DFT results

Gd2HgPb3 (Cmmm) / r2SCAN / electrons per atom (filled shells, Pb 6s) 1.6 / band centre from the Fermi level (filled shells, Pb 6s) -8.63 eV / electrons per atom (filled shells, Pb 6p) 2.7 / band centre from the Fermi level (filled shells, Pb 6p) -2.27 eV
KCd2IO6 (#146) / HSE06 / computed least direct gap 2.97 eV / computed band gap with spin-orbit coupling 2.94 eV / computed least direct gap with spin-orbit coupling 2.97 eV